{"compound": "tetragonal HoCo2Si2 (105) surface", "space_group": "I4/mmm, No. 139", "system": "NSP calculation", "method": "r2SCAN meta-GGA", "work function [eV]": 3.93}
{"compound": "tetragonal MnAl4 (231) surface", "space_group": "I4/m, No. 87", "method": "r2SCAN meta-GGA", "work function [eV]": 4.14}
{"compound": "rhombohedral Pt2CuSn4 (10-11) surface", "space_group": "R-3m, No. 166", "method": "r²SCAN+rVV10", "work function [eV]": 4.57}
{"compound": "monoclinic Dy3U2Ru4 (20-3) surface", "space_group": "C2/m, No. 12", "method": "r2SCAN meta-GGA", "work function [eV]": 3.30}
{"compound": "rhombohedral Sb4SeS2 (10-17) surface", "space_group": "R-3m, No. 166", "method": "r²SCAN+D4", "work function [eV]": 4.40}
{"compound": "rhombohedral Sc4P3Te (01-18) surface", "space_group": "R-3m, No. 166", "method": "r2SCAN meta-GGA", "work function [eV]": 3.71}
{"compound": "W2B", "space_group": "I4/mcm", "system": "(211) surface", "method": "r2SCAN meta-GGA", "work function [eV]": 4.80}
{"compound": "orthorhombic MgAgZn (130) surface", "space_group": "Cmcm, No. 63", "method": "r2SCAN meta-GGA", "work function [eV]": 4.01}